Computed values

formula & symmetry & method & calculated excess of the least direct gap over the band gap in TASK [eV] \\
\hline
ScLu₃O₆ & R3̄, no. 148 & TASK & 0.00 \\